Calculated properties

crystal & space group & system & method & remark & result \\
\hline
Nb & - & (001) thin film, around 14 Å in thickness & rMS-RPBEl & - & computed band gap 0.0 eV \\
V8Ni & I4/mmm & (100) surface, 4.3 Å film & PBEsol & doubtful: the cells may be in different spin or electronic states, so their differences needn't come from the stated change & N(E) within ~0.2 eV of EF 1.421 states/eV per atom \\
intermetallic MgYAuAg & - & (110) thin film, around 7 Å in thickness & PBEsol & - & unit-cell parameter a 4.850 Å; lattice parameter b 6.859 Å; avg. NN distance rNN 2.872 Å; thickness t measured between outermost atomic centres 4.964 Å \\
intermetallic Nb8V2Mo & C2/m & (100) slab, 15.1 Å thin film & r2SCAN & - & surface energy per unit area 2.7 J/m^2 \\